FeCo5Ga4 (space group P4/mmm) was studied in r2SCAN (remark: doubtful), where its incompressibility equals 189 GPa. the Ag-In-Sn compound AgInSn (space group F4̄3m, No. 216) was studied in WC, where its incompressibility equals 63 GPa. Within EAM (force field), the W-Ni compound WNi₃ (space group Pm3̄n, No. 223) is found to have an incompressibility of 187 GPa. TaNbVN3 (space group P3m1) was studied in PET-OMAD-S (machine-learned potential), where its incompressibility equals 310 GPa.